| crystal | case | method | remark | thermodynamically stable charge state with E$_{F}$ at the valence band maximum of amorphous In$_{2}$O$_{3}$ [e] | stable charge state at the CBM of amorphous In$_{2}$O$_{3}$ [e] |
|---|---|---|---|---|---|
| Al_In + F near the interface of amorphous HfO$_{2}$ on amorphous In$_{2}$O$_{3}$ | 0.3 Å deep in a-In$_{2}$O$_{3}$, measured from interface 1 | HSE06 hybrid DFT | one site in one model; shallow levels aren't counted; the passivant doesn't stay bonded at the defect; includes a wider rearrangement of the stack; its depth differs with its charge | 1 | -1 |